{"compound": "5-layer stack of BN in Ab Ca Ab Ba Ac stacking", "system": "site letters run upward through the stack, cations lowercase and anions uppercase", "method": "r2SCAN+rVV10", "spacing between the facing atomic planes of layers 1 and 2 (from the bottom) [Å]": 3.275, "spacing between the facing atomic planes of layers 2 and 3 (from the bottom) [Å]": 3.262, "spacing between the facing atomic planes of layers 3 and 4 (from the bottom) [Å]": 3.273, "spacing between the facing atomic planes of layers 4 and 5 (from the bottom) [Å]": 3.275}
{"compound": "5-layer WSe₂ slab with the stacking sequence AbA BcB AbA CaC AcA", "system": "site letters run upward through the stack, cations lowercase and anions uppercase", "method": "r2SCAN+rVV10", "spacing between the facing atomic planes of layers 1 and 2 (from the bottom) [Å]": 3.278, "spacing between the facing atomic planes of layers 2 and 3 (from the bottom) [Å]": 3.270, "spacing between the facing atomic planes of layers 3 and 4 (from the bottom) [Å]": 3.272, "spacing between the facing atomic planes of layers 4 and 5 (from the bottom) [Å]": 3.266}
{"compound": "5-layer stack of MoS2 in AbA BcB CaC AbA BaB stacking", "system": "site letters run upward through the stack, cations lowercase and anions uppercase", "method": "optB86b-vdW", "remark": "not checked against measurements", "spacing between the facing atomic planes of layers 1 and 2 (from the bottom) [Å]": 3.034, "spacing between the facing atomic planes of layers 2 and 3 (from the bottom) [Å]": 3.034, "spacing between the facing atomic planes of layers 3 and 4 (from the bottom) [Å]": 3.034, "spacing between the facing atomic planes of layers 4 and 5 (from the bottom) [Å]": 3.059}
{"compound": "5-layer stack of WS2 in AbA BcB AbA BaB CbC stacking", "system": "site letters run upward through the stack, cations lowercase and anions uppercase", "method": "rev-vdW-DF2", "remark": "not checked against measurements", "spacing between the facing atomic planes of layers 1 and 2 (from the bottom) [Å]": 3.051, "spacing between the facing atomic planes of layers 2 and 3 (from the bottom) [Å]": 3.050, "spacing between the facing atomic planes of layers 3 and 4 (from the bottom) [Å]": 3.055, "spacing between the facing atomic planes of layers 4 and 5 (from the bottom) [Å]": 3.051}
{"compound": "3 ML film of MoSe₂ with layer sequence (AbA)(BcB)(CaC)", "system": "site letters run upward through the stack, cations lowercase and anions uppercase", "method": "rev-vdW-DF2", "remark": "not checked against measurements", "spacing between the facing atomic planes of layers 1 and 2 (from the bottom) [Å]": 3.157, "spacing between the facing atomic planes of layers 2 and 3 (from the bottom) [Å]": 3.158}
{"compound": "a stack of WSe2, MoSe2 and WSe2 (bottom to top) in AbA CaC AbA stacking", "system": "sites lettered from the bottom, anions in capitals, strained to a common lattice", "method": "LDA", "remark": "not checked against measurements", "spacing between the facing atomic planes of layers 1 and 2 (from the bottom) [Å]": 3.068, "spacing between the facing atomic planes of layers 2 and 3 (from the bottom) [Å]": 3.068}